Simulation summary

crystal & symmetry & system & method & mean atomic volume [Å^3/atom] \\
\hline
Ga$_{2}$AlB$_{2}$As$_{5}$ & R3m & ordered R3m structure with 20% unlike-atom pairs & PBEsol & 19.0 \\
Hf2ZrCr3N6 & P-62m & - & TPSS & 10.1 \\
Gd4GeAsSe2 & P2/m & - & PET-OMat-S (machine-learned potential) & 25.8 \\
In$_{2}$Cu$_{2}$Hf$_{2}$Se$_{5}$S & Pm & +3% [100] uniaxial strain & PBEsol & 23.1 \\
SrAu$_{2}$SiS$_{4}$ & I222 & - & HSE06 & 24.4 \\
CdZn$_{3}$Se$_{3}$Te & Imm2 & - & PBEsol & 25.2 \\
RbKC2 & P-1 & - & PET-OMAD-S (machine-learned potential) & 26.8 \\
Mo-Co-Pt compound MoCo$_{5}$Pt$_{6}$ & Immm & at a pressure of 6 GPa & PBEsol & 12.9 \\